Computed values

formula	system	theory	remark	adsorption energy before reaction (negative if bound) [eV]	reaction energy (from the separated reactants to the separated products) [eV]	reaction energy (from the separated reactants to the adsorbed products, before desorption) [eV]	desorption energy of the gaseous product [eV]
silanol-terminated SiO2(101) in the α-cristobalite structure, αOH = 4.9 OH/nm² (single silanols only)	reaction O-H* + InMe3 → O-InMe2* + CH4 (first ligand exchange), slab model with a 1.63 nm² lateral cell	ωB97M-V//r2SCAN+rVV10 with a CCSD(T) cluster correction	not checked against measurements	-0.85	-1.88	-2.06	0.17